Computed values

Calculations on Ni$_{\mathrm{Si}}$ in sinoite (disilicon dinitride oxide) (charge 0, spin 2, about C1 symmetry, nucleus: Ni with 1 O at 1.77 Å and 3 N at 1.84 to 1.90 Å, part of the defect and with the most spin) with hybrid DFT (HSE06) (remark: transition-metal guests' couplings missed their lab check; much of the isotropic part may be the PAW potential's error; the orbital term is left out, and may be large) yield a nickel-61 hyperfine coupling tensor eigenvalue closest to zero of 37.4 MHz, an intermediate-magnitude principal value of the ⁶¹Ni hyperfine tensor of 45.9 MHz, a ⁶¹Ni principal hyperfine coupling constant (largest in magnitude) of 68.7 MHz and a core-electron contribution to the isotropic hyperfine constant A$_{iso}$ of nickel-61 of 46.8 MHz.